DFT results

We ran MACE-MPA-0 (machine-learned potential) on ordered Sn0.5Ge0.25Si0.25O2 (space group Cmmm) and found that its formation energy is -1.97 eV/atom.
When Nb2Se5 (space group Pmmn) is calculated with SevenNet-0 (machine-learned potential), the formation energy is -0.49 eV/atom.
When GaReMg4 (space group F-43m) is calculated with AM05, the formation energy is 0.68 eV/atom.
We ran GGA-PBEsol on ordered Sn0.25Si0.75O2 (space group P3m1) and found that its formation energy is -2.41 eV/atom.
We ran SevenNet-0 (machine-learned potential) on TaBiO4 (space group I41/a) and found that its formation energy is -2.24 eV/atom.
When Co2RhPt (space group R-3m) is calculated with GGA-PBE, the formation energy is 0.02 eV/atom.
We ran PBE+U on OsReV2O8 (space group P21/m) and found that its formation energy is -2.08 eV/atom.
When Cd2BeS2Se (space group P3m1) is calculated with PET-OMAD-S (machine-learned potential), the formation energy is -0.62 eV/atom.